LDA gives HgCd2O3(010) (Imm2, No. 44) (d_slab = 16.2 Å) (remark: doubtful: it includes the strain energy of another functional's geometry) an E_surf of 0.88 J/m^2.

HSE06 predicts that CrMo2W(110) (P4/mmm, No. 123) (d_slab = 8.7 Å) (remark: doubtful: it includes the strain energy of another functional's geometry) has an E_surf of 3.46 J/m^2.

r²SCAN predicts that SrTe2(100) (I4/mcm, No. 140) (d_slab = 13.8 Å) has an E_surf of 0.43 J/m^2.

MACE-MPA-0 (machine-learned potential) predicts that Sc6Mg2O(111) (Fm-3m, No. 225) (d_slab = 15.6 Å) has an E_surf of 1.20 J/m^2.

HSE06 gives the (111) surface of Mg6In2N (Fm-3m) (5.1 Å film) (remark: doubtful: it includes the strain energy of another functional's geometry) an E_surf of 0.57 J/m^2.

AM05 predicts that CuBaSi(11-20) (P-6m2, No. 187) (d_slab = 10.3 Å) (remark: doubtful: it includes the strain energy of another functional's geometry) has an E_surf of 0.88 J/m^2.

MACE-MPA-0 (machine-learned potential) gives In4MgCa3(110) (P4/mmm, No. 123) (d_slab = 5.3 Å) (remark: doubtful: the cells may differ in a second way, such as a distortion that only some of them made, so their differences needn't come from the stated change) an E_surf of 0.50 J/m^2.

r²SCAN predicts that Mo8Ta(110) (I4/mmm, No. 139) (d_slab = 20.0 Å) has an E_surf of 3.06 J/m^2.

optPBE-vdW predicts that SnRh8(100) (I4/mmm, No. 139) (d_slab = 8.1 Å) (remark: doubtful: it includes the strain energy of another functional's geometry) has an E_surf of 2.28 J/m^2.

TM predicts that the (010) surface of ScWN3 (P21/m) (5.2 Å film) (remark: doubtful: it includes the strain energy of another functional's geometry) has an E_surf of 1.66 J/m^2.

r2SCAN+D3(BJ) gives Zn3Au2(11-20) (P-3m1, No. 164) (d_slab = 8.6 Å) an E_surf of 1.22 J/m^2.

HSE06 gives the (100) surface of YPd2Zn4 (P42/mnm) (3.7 Å film) (remark: doubtful: it includes the strain energy of another functional's geometry) an E_surf of 1.35 J/m^2.

HSE06 gives the (110) surface of rock-salt InAs (Fm-3m) (16.0 Å film) (remark: doubtful: it includes the strain energy of another functional's geometry) an E_surf of 0.57 J/m^2. Experimentally, InAs (F-43m) has a surface energy of 0.43 J/m² (single crystal, (110) face, indentation).

r²SCAN predicts that the (001) surface of Cu2Al (I41/amd) (22.2 Å film) has an E_surf of 1.59 J/m^2.

PBEsol predicts that ZnCoY2(110) (Fm-3m, No. 225) (d_slab = 12.0 Å) has an E_surf of 1.19 J/m^2.

HSE06 gives Al3Co2(001) (I4/mmm, No. 139) (d_slab = 14.1 Å) (remark: doubtful: it includes the strain energy of another functional's geometry) an E_surf of 1.29 J/m^2.

PBEsol gives the (10-10) surface of Ta2W9Mo (P-3m1) (7.8 Å film) an E_surf of 3.80 J/m^2.

r²SCAN predicts that Ga2HfY2(100) (P4/mbm, No. 127) (d_slab = 14.5 Å) has an E_surf of 1.75 J/m^2.

r²SCAN gives GaCu7Si2(100) (I4/mmm, No. 139) (d_slab = 7.9 Å) (remark: doubtful: the cells may differ in a second way, such as a distortion that only some of them made, so their differences needn't come from the stated change) an E_surf of 1.16 J/m^2.

r2SCAN-L predicts that the (100) surface plane of cesium tetrafluoroarsenate(III) (CsAsF4) (C2, No. 5) (d_slab = 15.2 Å) (remark: doubtful: it includes the strain energy of another functional's geometry) has an E_surf of 0.10 J/m^2.

r2SCAN+rVV10 gives the (010) surface of PtAl3 (Pnma) (11.5 Å film) an E_surf of 1.73 J/m^2.

SevenNet-l3i5 (machine-learned potential) gives the (100) surface of Y5SbBi4 (Immm) (4.4 Å film) an E_surf of 0.80 J/m^2.

HISS gives MoTiSi(001) (Pnma, No. 62) (d_slab = 12.0 Å) (remark: doubtful: it includes the strain energy of another functional's geometry) an E_surf of 2.84 J/m^2.

PBEsol gives SnCuNi4(100) (C2/m, No. 12) (d_slab = 11.5 Å) an E_surf of 2.33 J/m^2.

PBEsol gives the (010) surface of Ti3In2Se6 (C2/m) (10.6 Å film) an E_surf of 0.63 J/m^2.

LDA gives GaNiPdBa(11-20) (R3m, No. 160) (d_slab = 4.3 Å) (remark: doubtful: it includes the strain energy of another functional's geometry) an E_surf of 1.27 J/m^2.

PET-OMAD-S (machine-learned potential) predicts that ordered InP0.5As0.5(110) (P4/mmm, No. 123) (d_slab = 11.1 Å) has an E_surf of 0.37 J/m^2.

rev-vdW-DF2 gives the (11-20) surface of CuIrS2 (R-3m) (3.6 Å film) (remark: doubtful: it includes the strain energy of another functional's geometry) an E_surf of 1.01 J/m^2.

HSE06 gives Bi2ZnSr6(10-10) (P-62m, No. 189) (d_slab = 22.9 Å) (remark: doubtful: it includes the strain energy of another functional's geometry) an E_surf of 0.38 J/m^2.

r²SCAN gives K2N2Cl(010) (C2/m, No. 12) (d_slab = 12.6 Å) an E_surf of 0.27 J/m^2.

r²SCAN predicts that RhIrLaSb2(100) (P4/nmm, No. 129) (d_slab = 6.8 Å) has an E_surf of 1.04 J/m^2.

HSE06 predicts that InNiLa(10-10) (P-62m, No. 189) (d_slab = 19.2 Å) (remark: doubtful: it includes the strain energy of another functional's geometry) has an E_surf of 1.11 J/m^2.